Sr2YPd3Sb4 in P-4m2, #115; r²SCAN+rVV10; ρ × λ (worst axis) 89.0 ×10⁻¹⁶ Ω m²
TaNbCS2 in P3m1; r²SCAN+rVV10; ρ × λ (worst axis) 204 ×10⁻¹⁶ Ω m²
Ca6RhPd in C2/m, #12; r²SCAN+rVV10; ρ × λ (worst axis) 38.4 ×10⁻¹⁶ Ω m²; transport spin polarization -11 %
Y3Co2Ge7 in Cmmm, #65; r2SCAN meta-GGA; ρ × λ (worst axis) 39.0 ×10⁻¹⁶ Ω m²
SrV2SbO8 in C2/m, #12; r²SCAN+U; ρ × λ (worst axis) 481 ×10⁻¹⁶ Ω m²
Sc2Mg3Zn3 in Pm, #6; r2SCAN meta-GGA; ρ × λ (worst axis) 29.4 ×10⁻¹⁶ Ω m²
ZrVAs in I4/mmm, #139; r2SCAN meta-GGA; ρ × λ (worst axis) 22.3 ×10⁻¹⁶ Ω m²
NbCo2B2 in P21/m; r2SCAN meta-GGA; ρ × λ (worst axis) 19.0 ×10⁻¹⁶ Ω m²